We ran DFT (LDA) on P42/nmc tetragonal ZrO2 containing 9.38% silicon on the metal sites (stress-free, one quasi-random Zr29Si3O64 cell) (remark: the same calculation in r2SCAN+rVV10 missed its lab check) and found that its energy relative to the antipolar Pbca phase is -111.7 meV per formula unit. We ran HSE06 on r2SCAN+rVV10 geometries on P42/nmc tetragonal Hf0.5Zr0.5O2 containing 12.5% silicon on the metal sites (stress-free, one quasi-random Hf14Zr14Si4O64 cell) (remark: the same calculation in r2SCAN+rVV10 missed its lab check; the tetragonal cell is distorted, and is tetragonal only on average) and found that its energy relative to the antipolar Pbca phase is -139.5 meV per formula unit. We ran DFT (r2SCAN) on tetragonal HfO2 (P42/nmc) with Si on 12.5% of cation sites in a layer-by-layer filling of adjacent cation planes normal to the polar phase's c axis (stress-free, Hf28Si4O64 cell) (remark: the same calculation in r2SCAN+rVV10 missed its lab check; the tetragonal cell is distorted, and is tetragonal only on average) and found that its energy relative to the antipolar Pbca phase is -137.5 meV per formula unit.